monoclinic LaMnRuP2 in C2; DFT-PBEsol; electronic DOS in a window of about ±0.4 eV centered on the Fermi energy: 0.625 states/eV per atom; relative energy vs. I-4m2 ordering: -19.65 meV atom⁻¹
triclinic C12H12Cl4AgN2 in P-1, fixed C12H12Cl4CuN2 cell; r2SCAN+D3(BJ) (remark: doubtful: a missing or small moment may come from starting with too little spin, or none); electronic DOS in a window of about ±0.4 eV centered on the Fermi energy: 0.085 states/eV per atom
tetragonal Ti3Ru2Cu in I4/mmm, ordered I4/mmm structure with 56% unlike-atom pairs; DFT-r2SCAN; electronic DOS in a window of about ±0.4 eV centered on the Fermi energy: 0.656 states/eV per atom; relative energy vs. P4/mmm ordering: 13.30 meV atom⁻¹
monoclinic Ag2CuAu9 in C2/m, +1.5% biaxial strain parallel to (100), zero out-of-plane strain; DFT-PBEsol; electronic DOS in a window of about ±0.4 eV centered on the Fermi energy: 0.275 states/eV per atom; strain energy: 7.778 meV atom⁻¹; average in-plane stress (tensile positive): 4.800 GPa
cubic Cu4As6N12O in I-43m, 3 GPa; DFT-r2SCAN (remark: doubtful: the average over energy may be far from the value at the Fermi level itself, and can even change the other way); electronic DOS in a window of about ±0.4 eV centered on the Fermi energy: 0.470 states/eV per atom; spin polarisation near the Fermi level: -61.31 %
UTcC2 in Pnma, +4.5% shear strain between [001] and [100]; HSE12; electronic DOS in a window of about ±0.4 eV centered on the Fermi energy: 0.531 states/eV per atom
rhombohedral BaCaIr3Rh in R-3m; LAK; electronic DOS in a window of about ±0.4 eV centered on the Fermi energy: 0.912 states/eV per atom
monoclinic Zr4Ti4CuAg3 in Cm, +1.5% biaxial strain parallel to (010); DFT-r2SCAN; electronic DOS in a window of about ±0.4 eV centered on the Fermi energy: 0.781 states/eV per atom; strain energy: 3.609 meV atom⁻¹; average in-plane stress (tensile positive): 2.079 GPa
trigonal Ta3NbW2C3 in P3m1, ordered P3m1 structure with 12% unlike-atom pairs; DFT (LDA); electronic DOS in a window of about ±0.4 eV centered on the Fermi energy: 0.358 states/eV per atom
Sn2SeS3 in Pmc21; DFT-r2SCAN; electronic DOS in a window of about ±0.4 eV centered on the Fermi energy: 0.060 states/eV per atom
C14 Laves phase TiCr2, -3% biaxial strain parallel to (0001), zero out-of-plane strain; HISS; electronic DOS in a window of about ±0.4 eV centered on the Fermi energy: 0.398 states/eV per atom; strain energy: 42.60 meV atom⁻¹; average in-plane stress (tensile positive): -18.97 GPa
cubic TaCoGe in P-43m; DFT-r2SCAN; electronic DOS in a window of about ±0.4 eV centered on the Fermi energy: 0.461 states/eV per atom; relative energy vs. F-43m ordering: 420.1 meV atom⁻¹
rhombohedral In6AlN5Sb2 in R3m; DFT-PBEsol; electronic DOS in a window of about ±0.4 eV centered on the Fermi energy: 0.210 states/eV per atom
tetragonal Ti2CrIr2CuGa2 in P-4m2, ordered P-4m2 structure with 67% unlike-atom pairs; BEEF-vdW; electronic DOS in a window of about ±0.4 eV centered on the Fermi energy: 0.513 states/eV per atom
orthorhombic NbMoWReSe8 in Pmm2, +0.75% biaxial strain parallel to (010); r2SCAN+D3(BJ); electronic DOS in a window of about ±0.4 eV centered on the Fermi energy: 0.392 states/eV per atom; strain energy: 1.419 meV atom⁻¹; average in-plane stress (tensile positive): 1.521 GPa
rhombohedral PtAgF6 in R-3, initial space group R-3; DFT-r2SCAN; electronic DOS in a window of about ±0.4 eV centered on the Fermi energy: 0.698 states/eV per atom
orthorhombic Mn3CuPtNi7 in Pmmm; AM05; electronic DOS in a window of about ±0.4 eV centered on the Fermi energy: 1.073 states/eV per atom; spin polarisation near the Fermi level: 17.48 %; maximum local spin moment: 3.229 Bohr magnetons
hexagonal InB2N3 in P-6m2; SCAN+rVV10; electronic DOS in a window of about ±0.4 eV centered on the Fermi energy: 0.309 states/eV per atom
monoclinic Ti4NbMo3Fe4 in P2/m; DFT-PBEsol; electronic DOS in a window of about ±0.4 eV centered on the Fermi energy: 1.103 states/eV per atom
cubic Y4Ir7Pb6 in Im-3m, +1% uniaxial deformation along [001], cell otherwise fixed; DFT-HSE06; electronic DOS in a window of about ±0.4 eV centered on the Fermi energy: 0.299 states/eV per atom; strain energy: 1.614 meV atom⁻¹; σ_uniaxial (tensile > 0): 2.470 GPa
trigonal Nb6PdGa in P3; SCAN+rVV10; electronic DOS in a window of about ±0.4 eV centered on the Fermi energy: 0.956 states/eV per atom
orthorhombic NiP in Cmcm; DFT-PBEsol; electronic DOS in a window of about ±0.4 eV centered on the Fermi energy: 0.470 states/eV per atom
Ta2Nb4As3Sb3 in Cm; DFT-PBEsol; electronic DOS in a window of about ±0.4 eV centered on the Fermi energy: 0.323 states/eV per atom
trigonal Co3Pt4Cu5 in P3m1, [11-20] axis strained uniaxially by -1.5%; DFT-PBEsol; electronic DOS in a window of about ±0.4 eV centered on the Fermi energy: 0.745 states/eV per atom; spin polarisation near the Fermi level: -32.91 %; maximum local spin moment: 1.832 Bohr magnetons; strain energy: 2.776 meV atom⁻¹; σ_uniaxial (tensile > 0): -4.843 GPa